DFT results

compound, space group, case, functional, remark, result
Hf5ZrC3N3, Amm2, -, MACE-MPA-0 (machine-learned potential), -, bulk modulus 291 GPa
ZrNbMn2 (110) surface, P4/mmm, 4.3 Å thin film, r2SCAN, doubtful, work function 4.08 eV
BaMgAg2In, I-4m2, "(100) surface, 9.0 Å film", HISS, -, work function 3.24 eV
ZrPdSi, Pnma, "Bi substituting for Zr, 1 in 8", r2SCAN, -, substitution energy 4.29 eV
RhGaSe3, -, "neutral rhodium vacancy in a sheet, 20-site supercell", TASK, doubtful, ionization potential 5.57 eV
BaSbAs2, C2/m, -, WC, doubtful: it includes the strain energy of another functional's geometry, formation energy -0.61 eV per atom
Au3Ag3Al2, P-62m, "copper atom occupying a gold lattice site, 1 out of 9", LDA, -, density of states within about 0.4 eV of the Fermi level 0.213 states/eV per atom
V5RhPt4 (110) surface, P4/mmm, 7.6 Å thin film, vdW-DF3-opt1, doubtful: it includes the strain energy of another functional's geometry, surface energy 3.01 J/m²
MgSeO4, I-4, "sulfur atom occupying a selenium lattice site, 1 out of 8", HSE06, -, calculated widest gap near the Fermi level 6.145 eV; calculated gap between filled and empty levels 6.145 eV
CaPt3PdB, P6/mmm, "Cu substituting for Pd, 1 in 6", r2SCAN+SOC, -, density of states within about 0.4 eV of the Fermi level 0.400 states/eV per atom
InGa4AlSb6 (010) surface, Cm, 13.1 Å thin film, PBEsol, -, ionization potential 4.73 eV
Y3RuGa3Ge2, P-62m, -, PBEsol, without LO-TO splitting, highest zone-center phonon frequency 222 cm⁻¹
WRhPt (100) surface, Imm2, 5.5 Å thin film, PET-OMat-S (machine-learned potential), -, surface energy 2.45 J/m²
Li2BaGeO4 (100) surface, I-42m, 8.1 Å thin film, HSE06, -, calculated smallest direct gap 4.396 eV
Y3Ge2 (101) surface, P4/mbm, 7.3 Å thin film, PBEsol, -, work function 3.21 eV
Mg2Au4AgAl (11-20) surface, R-3m, 4.5 Å thin film, HSE06, -, density of states within about 0.2 eV of the Fermi level 0.328 states/eV per atom
Ca2PtPd (110) surface, Fm-3m, 7.3 Å thin film, PBEsol, -, surface energy 0.92 J/m²
ordered Ba0.25Ca0.75Se, P4/mmm, "neutral calcium vacancy (site 2 of 2), 32-site supercell", r2SCAN, -, mean outward shift of the defect site's first shell of neighbours 0.181 Å; largest shift of a host atom 0.460 Å
ordered Mg0.5Zn0.5O, P63mc, "neutral zinc vacancy, 32-atom simulation cell, with respect to the elemental phases", PBEsol, -, formation energy 5.88 eV
NbVP, P31m, "neutral Nb-on-V antisite, 27-atom cell, from the pure elements", r2SCAN, -, formation energy 0.66 eV
HfRe3S4Te4, R3m, "neutral sulfur vacancy (next to 1 Hf and 2 Re), 24-atom simulation cell, with respect to the elemental phases", optB88-vdW, doubtful: it includes the strain energy of another functional's geometry, formation energy 3.71 eV
RhCu4Al5, -, "(110) slab, film thickness ~9 Å, {310}-oriented with respect to the parent cubic axes, Ni in place of the outermost Cu", HSE06, -, calculated band gap 0.00 eV
Ni3Pt3Al2, Fmmm, -, r2SCAN, -, density of states within about 0.4 eV of the Fermi level 0.523 states/eV per atom; spin polarisation near the Fermi level -49.87 %; shear modulus (Hill average) 108.0 GPa; Young's modulus (Hill average) 278.3 GPa; largest spin moment on one atom 0.590 μB; Poisson's ratio (Hill average) 0.289
Y5ScCu4, P4/mmm, "neutral scandium-on-copper antisite defect (site 1 of 2), 40-atom simulation cell, with respect to the elemental phases", BEEF-vdW, doubtful: it includes the strain energy of another functional's geometry, formation energy 1.64 eV
Sc2CF2, P-3m1, "two-dimensional crystal, 1 ML", HSE06+BSE, -, binding energy of the lowest direct exciton 0.842 eV; energy of the lowest bright exciton 1.499 eV
La2Pd4As3Te, C222, "Pb substituting for As (5-fold site), 1 in 9", PET-OMat-S (machine-learned potential), -, substitution energy 1.07 eV
YAgPd6O8, Pm-3, "nitrogen atom occupying an oxygen lattice site, 1 out of 16", PBE0, -, calculated widest gap near the Fermi level 1.233 eV; calculated gap between filled and empty levels 1.233 eV; largest spin moment on one atom 0.541 μB
CdBr2, R-3m, "two-dimensional crystal, 1 ML", LDA, -, electron affinity 3.53 eV
BaSrZnSeO6, F-43m, -, r2SCAN, doubtful: the cell and its end members may not have kept one structure, energy of mixing from Ba2ZnSeO6 and Sr2ZnSeO6 in the Fm-3m structure 10.10 meV/atom
corundum-type In2O3, R-3c, "Au substituting for In, 1 in 12", LDA, -, net spin moment of the cell 1.96 μB; largest spin moment on one atom 0.807 μB
GaBP2, P-4m2, -, HSE06, -, calculated widest gap near the Fermi level 1.210 eV; calculated gap between filled and empty levels 1.210 eV
Co6BSi2, P-62m, -, r2SCAN, doubtful, volume 10.1 Å³ per atom